Calculated properties

When an In atom (bonded to 6 O; to 5 O without the defect; 2.89 Å from the defect) at interstitial H (charge +1; as a hydroxyl; nearest metals Ga at 2.4 Å, In at 2.6 Å, In at 2.9 Å, In at 3.1 Å and In at 3.3 Å) in amorphous phase of In-Ga-Zn-O with 10:1:1 cation stoichiometry is calculated with LAK on r2SCAN geometries (remark: such values missed their lab check, which had only other elements; a learned potential made the glass; includes a lasting rearrangement of the glass), the nuclear quadrupole interaction constant C_Q(¹¹⁵In) is 78 MHz.